Simulation summary

Formula & Case & Functional & Remark & C_Q(⁶⁷Zn) [MHz] & EFG asymmetry parameter η \\
\hline
amorphous form of InGaZnO$_4$ & Zn atom (bonded to 3 O; to 4 O without the defect; 2.58 Å from the defect) at an O vacancy holding one H (charge +1; as H on metal; the missing O was bonded to 2 In, 1 Ga and 1 Zn; nearest metals Ga at 1.7 Å, In at 2.4 Å, Zn at 2.6 Å, In at 2.8 Å and Zn at 3.2 Å) & r2SCAN & such values missed their lab check; a learned potential made the glass & 49.6 & 0.77 \\